Computed values

| compound | symmetry | system | theory | remark | result |
|---|---|---|---|---|---|
| CaAuBi | F-43m | Lu substituting for Ca, 1 in 8 | HSE12s | - | density of states within about 0.4 eV of the Fermi level 0.197 states/eV per atom |
| Ge₁₁Sn | C222, No. 21 | neutral Ge vacancy defect (Vac_Ge) (site 4 of 5), 24-atom supercell | revTPSS | - | density of states within about 0.4 eV of the Fermi level 0.241 states/eV per atom |
| CoCrNb | Amm2, No. 38 | - | r2SCAN | - | density of states within about 0.4 eV of the Fermi level 1.133 states/eV per atom |
| Al₂InN₄Ti | Pm, No. 6 | - | PBEsol | - | density of states within about 0.4 eV of the Fermi level 0.383 states/eV per atom; spin polarisation near the Fermi level 26.41 %; largest spin moment on one atom 0.490 μB; energy of mixing from TiAlN2 and InAlN2 in the P3m1 structure 43.71 meV/atom |
| Al₅Cu | P-6m2, No. 187 | neutral Al vacancy defect (Vac_Al) (site 3 of 3), 24-atom supercell | r2SCAN | - | density of states within about 0.4 eV of the Fermi level 0.384 states/eV per atom |
| VPd3 | Pm-3m | - | LDA | - | density of states within about 0.4 eV of the Fermi level 1.047 states/eV per atom; spin polarisation near the Fermi level 73.29 %; largest spin moment on one atom 1.395 μB |
| CGaHf₂ | R3m, No. 160 | Si atom occupying a Ga lattice site (Si_Ga), site fraction 1/7 | optB88-vdW | - | density of states within about 0.4 eV of the Fermi level 0.337 states/eV per atom |
| AuCuSi | F-43m | - | HSE06 | doubtful | density of states within about 0.4 eV of the Fermi level 0.338 states/eV per atom |
| NTiV₃ | P4/mmm, No. 123 | - | PBEsol | - | density of states within about 0.4 eV of the Fermi level 0.998 states/eV per atom; shear modulus (Hill average) 46.34 GPa; Young's modulus (Hill average) 130.0 GPa; Poisson's ratio (Hill average) 0.403; longitudinal speed of sound in a polycrystal 7.003 km/s; transverse speed of sound in a polycrystal 2.825 km/s |
| Co₈MoTa₂W | P3m1, No. 156 | Zr atom occupying a Ta lattice site (Zr_Ta) (next to 12 Co, 3 Ta and 1 W), site fraction 1/6 | r2SCAN | - | density of states within about 0.4 eV of the Fermi level 1.132 states/eV per atom; spin polarisation near the Fermi level -28.47 %; net spin moment of the cell 38.64 μB; largest spin moment on one atom 1.840 μB |
| Al₂Ti | I4₁/amd, No. 141 | Au atom occupying an Al lattice site (Au_Al) (next to 8 Al and 4 Ti), site fraction 1/16 | HSE06 | - | density of states within about 0.4 eV of the Fermi level 0.327 states/eV per atom |
| Cu₂Rh₂Zn₃ | R-3m, No. 166 | - | HSE03 | - | density of states within about 0.4 eV of the Fermi level 0.364 states/eV per atom; shear modulus (Hill average) 43.56 GPa; Young's modulus (Hill average) 118.7 GPa; elastic constant C11 249.7 GPa; elastic constant C12 107.3 GPa; elastic constant C13 88.01 GPa |
| Sc6SbAs3S2 | P-1 | neutral N interstitial, 36-atom cell | rev-vdW-DF2 | - | density of states within about 0.4 eV of the Fermi level 0.324 states/eV per atom |
| B2 RuTi | Pm-3m, No. 221 | Li atom occupying a Ti lattice site (Li_Ti), site fraction 1/16 | r2SCAN | - | density of states within about 0.4 eV of the Fermi level 0.302 states/eV per atom |
| CSnY₃ | R-3m, No. 166 | - | LDA | - | density of states within about 0.4 eV of the Fermi level 0.422 states/eV per atom |
| AgIn₄ | I4/mmm, No. 139 | neutral Ag vacancy defect (Vac_Ag), 25-atom supercell | PBEsol | doubtful | density of states within about 0.4 eV of the Fermi level 0.406 states/eV per atom |
| Ta₃W₁₃ | Amm2, No. 38 | - | PBEsol | - | density of states within about 0.4 eV of the Fermi level 0.408 states/eV per atom |
| AlCuMoNi | P4mm, No. 99 | - | TPSS | - | density of states within about 0.4 eV of the Fermi level 0.558 states/eV per atom |
| B₃CGa₄V₈ | R3m, No. 160 | - | WC | - | density of states within about 0.4 eV of the Fermi level 0.500 states/eV per atom |
| Ca₂Pd₂Si | Fdd2, No. 43 | Hf atom occupying a Ca lattice site (Hf_Ca), site fraction 1/12 | r²SCAN+rVV10 | - | density of states within about 0.4 eV of the Fermi level 0.467 states/eV per atom |
| CZr₂ | P-3m1, No. 164 | neutral native Zr interstitial (Zrᵢ), 27-atom supercell | TM | - | density of states within about 0.4 eV of the Fermi level 0.852 states/eV per atom |
| AgBiYb | P6₃mc, No. 186 | As atom occupying a Bi lattice site (As_Bi), site fraction 1/12 | PBEsol | doubtful: the average over energy may be far from the value at the Fermi level itself, and can even change the other way | density of states within about 0.4 eV of the Fermi level 3.402 states/eV per atom |
| In₆Rh | P4/mmm, No. 123 | Zn atom occupying an In lattice site (Zn_In) (site 1 of 3), 4.17% Zn doping | HSE06 | - | density of states within about 0.4 eV of the Fermi level 0.365 states/eV per atom |
| P₂ScZr | P4/mmm, No. 123 | Sb atom occupying a P lattice site (Sb_P) (next to 2 Sc and 4 Zr), site fraction 1/16 | v2-sregTM | - | density of states within about 0.4 eV of the Fermi level 0.336 states/eV per atom |